{"compound": "wurtzite AlN", "space_group": "P63mc", "system": "Hf on Al's site next to Hf on Al's site, charge -1, spin 1/2, about Cs symmetry, nucleus: Al with 4 N at 1.83 to 1.91 Å, 3.01 Å from the atom with the most spin", "method": "HSE06", "aluminum-27 nuclear quadrupole coupling eQV_zz/h [MHz]": -2.76, "ηQ": 0.16, "Voronoi atomic spin population ρ [electrons]": 0.044, "s-orbital spin population in the atom's PAW sphere [electrons]": 0.001, "site-projected net spin of p character (PAW sphere) [electrons]": 0.003, "integrated d spin density inside the atomic PAW sphere [electrons]": 0.007}
{"compound": "α-aluminium oxide", "system": "substitutional vanadium impurity at the Al site, charge +1, spin 1/2, about C1 symmetry, nucleus: Al with 6 O at 1.84 to 1.98 Å, 3.55 Å from the atom with the most spin", "method": "HSE06", "aluminum-27 nuclear quadrupole coupling eQV_zz/h [MHz]": 2.50, "ηQ": 0.17, "Voronoi atomic spin population ρ [electrons]": 0.003, "s-orbital spin population in the atom's PAW sphere [electrons]": 0.001, "site-projected net spin of p character (PAW sphere) [electrons]": 0.001, "integrated d spin density inside the atomic PAW sphere [electrons]": 0.001}